Simulation summary

The (010) facet of monoclinic ZnY$_{6}$Se$_{5}$ [No. 12] (6.1 Å film) was studied in DFT (PBEsol), where its density of states within about 0.2 eV of the Fermi level equals 0.558 states/eV per atom. Within DD-r²SCANH, a neutral P monovacancy (VP) (site 2 of 4) in monoclinic Al$_{3}$Ga$_{3}$P$_{4}$As$_{2}$ [No. 8] (36-atom cell) is found to have a calculated widest gap near the Fermi level of 0.971 eV and a calculated gap between filled and empty levels of 0.000 eV. Within r2SCAN meta-GGA, the (001) facet of orthorhombic Pd$_{2}$SrSb [No. 62] (9.5 Å film) is found to have a work function of 3.55 eV. A neutral W interstitial in CaWO4 [C2/c] (24-atom cell) was studied in HSE06 hybrid DFT, where its calculated gap between filled and empty levels equals 2.179 eV. Within r2SCAN meta-GGA, neutral H at an interstitial site (H$_{i}$) in trigonal CoBaO$_{2}$ [No. 152] (36-atom cell) is found to have a net spin moment of the cell of 26 μB and a largest spin moment on one atom of 2.527 μB. monoclinic Ga$_{3}$Ag$_{8}$ [No. 12] was studied in DFT (PBEsol), where its volume equals 16.4 Å³ per atom. Within HSE06 hybrid DFT, monoclinic InAg$_{4}$Au [No. 12] is found to have a density of states within about 0.2 eV of the Fermi level of 0.260 states/eV per atom. Within r2SCAN meta-GGA, Cr replacing W (CrW) (next to 6 S) in hexagonal MoWS$_{2}$Se$_{2}$ [No. 187] (1 in 6) (remark: doubtful: it includes the strain energy of another functional's geometry) is found to have a substitution energy of 1.03 eV. trigonal Co$_{2}$CdF$_{6}$ [No. 162] was studied in r2SCAN meta-GGA, where its largest spin moment on one atom equals 2.695 μB. PdAu3Al4 [Cc] was studied in BEEF-vdW (remark: doubtful: the cell and its end members may not have kept one structure), where its energy of mixing from AuAl and PdAl in the Pnma structure equals -21.48 meV/atom. Mg replacing Ti (MgTi) (12-fold site) in hexagonal Ga$_{2}$CuTi$_{6}$ [No. 189] (1 in 18) was studied in r2SCAN meta-GGA, where its lattice constant a equals 7.334 Å, its lattice constant c equals 3.129 Å, its mean distance from the doped site to its 12 nearest neighbours equals 2.914 Å and its change in volume per atom equals 0.424 %. Within DFT-LDA, rhombohedral Pd$_{3}$Mg$_{4}$ [No. 148] (remark: doubtful) is found to have a density of states within about 0.4 eV of the Fermi level of 0.391 states/eV per atom.